compound, system, method, remark, result
monoclinic ZrO₂, "vacancy–Ta defect pair (V_Zr–Ta_Zr), charge -3, atom: O with 2 Zr at 1.93 to 2.01 Å, 2.1 Å from the defect", DFT (r2SCAN), -, ground-state Bader charge of O -1.19 e; shift in the QTAIM atomic charge of O from its value in the defect-free crystal 0.11 e
hydroxylated bixbyite Y₂O₃(111) surface with 3.1 bridging OH groups per nm², "O atom (in CH3O3S; bonded to S, and to Y of the surface; one of 3 alike) of the adsorbed product of the step OH* + MeSO3H → O3SMe* + H2O, adsorption density 0.52 nm⁻²", r2SCAN on r2SCAN+rVV10 geometries, the product may have lower forms, "Bader charge on O in the ground state -1.39 e; QTAIM charge of O in the presence of the core hole, including the hole's charge -0.78 e; gain in QTAIM electron population of the adsorbate due to the core hole (exaggerates the charge transfer) 0.12; difference between the highest and lowest initial-state O 1s shifts of like atoms 0.10 eV"